r²SCAN+rVV10 run on Zr(NEtMe)4 adsorbed on α-quartz SiO2(0001) with 9.7 geminal silanols per nm², coverage 0.70 per nm², intact (remark: at best metastable, as a reacted form is lower in r2SCAN+rVV10) finished: shortest nonbonded distance from adsorbate Zr to surface O = 3.48 Å, largest change in Zr-N bond length on adsorption = -0.023 Å, largest change in C-H bond length on adsorption = 0.010 Å
r²SCAN+rVV10 run on ZrCl4/OH:4H-SiC(0001), with each top-layer Si bonded to a single OH, coverage 1.02 per nm², intact (remark: an idealized termination) finished: shortest nonbonded distance from adsorbate Zr to surface O = 3.62 Å, largest change in Zr-Cl bond length on adsorption = 0.007 Å